DFT results

ordered Hf0.5Zr0.5O2 in No. 7, complex formed by scandium substituting for hafnium and hydrogen at an interstitial site (Sc_Hf–H_i), net spin 0 μB at charge 0 and 1 μB at charge -1 by DD-r2SCAN (remark: one charge is never the lowest (negative U); from an extrapolated curve; such barriers missed their lab check, and real ones can be far lower) => classical capture barrier from the configuration-coordinate curves (electron capture at charge 0) 0.06 eV, Marcus capture barrier (electron capture at charge 0) 0.08 eV
NbN(100), starting from the clean surface, with 1.3 N per nm² each exchanged for 3 F, removal of one surface atom as NbF(g), 0.78 nm² cell by rev-vdW-DF2//r2SCAN+rVV10 (remark: not checked against measurements; an upper bound) => removal energy (at the easiest site found, with any ligands taken from the surface) 8.36 eV